Computed values

We ran PET-OMAD-S (machine-learned potential) on the point defect Hf_Zr in rutile-type ZrO2 in P4_2/mnm (1 in every 8 substituted) and found that its substitutional energy is -0.31 eV.
We ran GGA-PBE on a (10-10)-oriented hcp Pd surface (d_slab = 14.4 Å) and found that its average nearest-neighbor distance is 2.728 Å, its separation of the film's two opposite outermost atomic planes is 12.26 Å and its shortest nearest-neighbor distance is 2.715 Å.
We ran GGA-PBE on the point defect In_Si in Ge3SiO8 in P2/m (1 in every 4 substituted) (remark: doubtful) and found that its net spin magnetization integrated over the cell is 0.289 μ_B and its maximum atom-resolved spin moment is 0.026 μ_B.
When the point defect Vac_Se⁰ in SrSe in Fm-3m (32-atom supercell) is calculated with r²SCAN, the maximum atom-resolved spin moment is 0.000 μ_B.
We ran HSE06@PBE on tetragonal MoSrO4 and found that its theoretical largest spacing between adjacent energy levels near the Fermi level is 5.524 eV and its theoretical highest occupied to lowest unoccupied eigenvalue gap is 5.524 eV.
When Ge3Si3N8 in R-3m is calculated with GGA-PBE, the theoretical largest spacing between adjacent energy levels near the Fermi level is 2.670 eV and the theoretical highest occupied to lowest unoccupied eigenvalue gap is 2.670 eV.
We ran GGA-PBE on the point defect Zr_Hf⁰ (site 2 of 2) in ZrHf4C5 in R-3m (30-atom supercell, referenced to the pure elements) and found that its ΔEf is 0.20 eV.
We ran GGA-PBE on NbTaLiNaS6 in R3 and found that its hole effective mass (harmonic mean over directions) is 1.075 m₀.
We ran HSE on a (11-20)-oriented Al2PAs surface in R3m (d_slab = 9.9 Å) and found that its conduction band minimum below the vacuum level is 4.46 eV.
When the point defect Si_Al (site 1 of 3) in Al3Hf in C2/m (1 in every 24 substituted) is calculated with LDA, the density of states N(E) averaged over approximately EF ± 0.4 eV is 0.281 states/eV per atom.
When the (010) surface of NaCuO2 in C2/m (5.5 Å film) is calculated with WC, the workfunction is 5.38 eV.
We ran GGA-PBEsol on TiCaN2 in I-42d and found that its density is 3.427 g/cm3, its average nearest-neighbor distance is 2.035 Å, its a-axis length is 5.364 Å, its length of lattice vector c is 7.810 Å and its average distance from Ti to its 4 nearest neighbors is 1.917 Å.
When a (100)-oriented SiGe surface in Pnma (film thickness: 19.6 Å, termination: H) is calculated with r²SCAN, the conduction band minimum below the vacuum level is 3.75 eV.
When Zn6Te2SSe3 in C2 is calculated with GGA-PBEsol, the volume per atom is 23.6 Å³/atom.
We ran GGA-PBEsol on EuS in Fm-3m and found that its a-axis length is 5.713 Å, its density is 6.554 g/cm3, its average nearest-neighbor distance is 2.857 Å and its shortest nearest-neighbor distance is 2.857 Å. As measured, it has a = 5.957 Å (NaCl type (B1)) and a density of 5.7 g/cm³ (cubic).
When ZnCdBr4 in P-1 is calculated with GLLB-SC, the theoretical E_gap is 4.74 eV.
We ran GGA-PBE on P substituting for C (site 3 of 5) in SnSi4C5 in P3m1 (1 in 15) (remark: doubtful) and found that its substitutional energy is 1.59 eV.
We ran MACE-MPA-0 (machine-learned potential) on a (100)-oriented rutile-type IrO2 surface (d_slab = 4.5 Å) and found that its specific surface energy is 1.62 J/m².
When a (100)-oriented Al5Mn2 surface in P4/mbm (d_slab = 13.2 Å) is calculated with GGA-PBE, the workfunction is 4.13 eV.
We ran LDA on Y2ScInF12 in I-42m and found that its electron effective mass m* is 0.94 m₀.
When the point defect Sb_Cd in CdTe (1 in every 16 substituted) is calculated with GGA-PBEsol, the theoretical largest spacing between adjacent energy levels near the Fermi level is 0.740 eV and the theoretical highest occupied to lowest unoccupied eigenvalue gap is 0.000 eV. Experiment gives undoped CdTe (F-43m) a band gap of 1.5 eV (bulk).
When the (001) surface of scheelite SrWO4 in I41/a (8.9 Å film) is calculated with GGA-PBEsol, the E_vac − E_VBM is 7.27 eV.
When B substituting for C (next to 4 Ti and 2 W) in Ti3WC2 in Ima2 (1 in 8) is calculated with GGA-PBE, the density of states N(E) averaged over approximately EF ± 0.4 eV is 0.679 states/eV per atom.
We ran PBE+D3(BJ) on a (0001)-oriented hcp Mg surface in P6_3/mmc (d_slab = 5.2 Å) (remark: doubtful: it includes the strain energy of another functional's geometry) and found that its specific surface energy is 0.82 J/m². As measured, Mg (P63/mmc) has a mean surface energy of 0.79 J/m².